formula	symmetry	system	method	remark	result
clean Cu(111) surface	-	reaction HfCp(NMe2)3 → Hf(C5H5)(NMe2)2* + NMe2* (HfCp(NMe2)3 = (cyclopentadienyl)tris(dimethylamido)hafnium) at a full inhibitor layer of 1,3-dimethylimidazol-2-ylidene (bound by IMe → C5H7N2* + ½ H2; 3.4 per nm²), 1.48 nm² cell, gas at 10 Pa	transition-state theory on optB88-vdW//r2SCAN+rVV10	not checked against measurements; a surface atom is drawn up, over an unknown barrier; from a constrained structure, not a true saddle; with estimated vibrations	lg(k/s⁻¹) for the reaction starting from the adsorbed state, 250 °C -20.3
amorphous multicomponent oxide with In, Ga and Zn cations in a mole ratio of 2:1:1	-	O atom (bonded to 1 In and 2 Ga at 1.83 to 2.13 Å), defect-free, quenched sample 6	HSE06 on r2SCAN geometries	such values missed their lab check; a learned potential made the glass	¹⁷O quadrupolar coupling constant C_Q 5.43 MHz
amorphous InGaZnO4 (cooled at 270 K/ps)	-	In atom (bonded to 5 O; 3.58 Å from the defect) at an O vacancy holding two H (charge 0; as two H on metals; the missing O was bonded to 2 Ga and 1 Zn; nearest metals Zn at 1.8 Å, Ga at 2.0 Å, Ga at 2.2 Å, In at 3.6 Å and Zn at 3.7 Å)	HSE06 on r2SCAN geometries	such values missed their lab check, which had only other elements; a learned potential made the glass; includes a lasting rearrangement of the glass	nuclear quadrupole interaction constant C_Q(¹¹⁵In) 225 MHz
subsurface C_i in NiSi2(111) (Si termination)	-	2.0 C atoms/nm², most stable site 2.58 to 5.16 Å deep	r2SCAN+rVV10 on rescaled rev-vdW-DF2 geometries	the same calculation in rev-vdW-DF2 missed its lab check on pure metals; a whole plane shifted sideways, so it may depend on the slab's size	C absorption energy relative to CH4(g) − 2 H2(g) (negative if exothermic) 4.91 eV; energy relative to adsorbed C 1.28 eV
aqueous conversion of [Pb(NO3)(OH)(H2O)2] (roughly square pyramidal, singlet, ligand bound by 2 O) to [Pb(NO3)(OH)] (trigonal pyramidal, singlet, ligand bound by 2 O)	-	balanced by liquid water; ligand, in any protonation state: nitrate	PBE0-D3(BJ)/SMD//B3LYP-D4 with no outer waters	not checked against measurements	standard ΔG at 25 °C -3.0 kJ mol⁻¹
fluorinated m-HfO2(001) with 7.6 bridging F/nm²	-	Cl atom (bonded to Hf of the surface) of reacted SiMe3Cl (split into C3H9Si (on O) and Cl (on Hf)), coverage 0.95 per nm²	r2SCAN on r2SCAN+rVV10 geometries	one of several forms of this termination; the surface is metastable, as it has a lower form; other products may be lower	net Bader charge of the chlorine atom in the ground state -0.65 e; QTAIM charge of Cl in the presence of the core hole, including the hole's charge 0.07 e; adsorbate's uptake of Bader electrons in response to core ionisation (overstates the charge transfer) 0.23
C54 titanium disilicide	Fddd, no. 70	diffusion of Ti-site Mn via Ti vacancies, path: the lowest for long-range travel along one line	RPBE	not checked against measurements	E_mig 3.82 eV
clean TiN(100)	-	reaction RuCp2 → C10H9Ru* + H* (by C-H scission, with the H going to the surface's N; RuCp2 = bis(cyclopentadienyl)ruthenium) at a full inhibitor layer of butylphosphonic acid (bound by BuPO3H2 → PC4H10O3* + ½ H2; 5.6 per nm²), 1.78 nm² cell	r2SCAN+rVV10	not checked against measurements; a surface atom is drawn up, over an unknown barrier; from a constrained structure, not a true saddle; its electronic state is in doubt	Ea from the adsorbed state 14.73 eV
gaseous TiCl3(OMe)	-	name: trichloro(methoxo)titanium	B2GP-PLYP-D3(BJ)//ωB97X-D3(BJ)	not checked against measurements	VIE 11.09 eV; adiabatic IE 10.66 eV; EA_vert 1.25 eV; EA_ad 1.99 eV; vertical detachment energy of the anion 2.53 eV
amorphous SiO2 surface with an OH density of 4.1 nm⁻²	-	(tert-butylimido)tris(dimethylamido)tantalum adsorbed, 1.45 nm² cell, gas at 10 Pa	transition-state theory on r2SCAN+rVV10	not checked against measurements; one patch of a glass that a learned potential made; the slab has a lower form	base-10 logarithm of the equilibrium fractional coverage of the intact adsorbate at 250 °C, without reactions -3.3
gas-phase reaction BMe2(SMe) → BMe2 + SMe	-	-	ωB97M(2)//PBE0-D3(BJ)	not checked against measurements	ΔH_diss(298 K) of the bond 449.2 kJ mol⁻¹
the gas-phase reaction Ir(MeCp)(C4H6) → Ir(C4H6) + MeCp	-	C4H6: butadiene	a collision-limit estimate on ωB97M(2)//PBE0-D3(BJ)	not checked against measurements	upper-limit estimate of log10(k∞ / s⁻¹) at T = 200 °C -40.6; upper-limit estimate of log10(k∞ / s⁻¹) at T = 300 °C -29.9; upper-limit estimate of log10(k∞ / s⁻¹) at T = 400 °C -22.3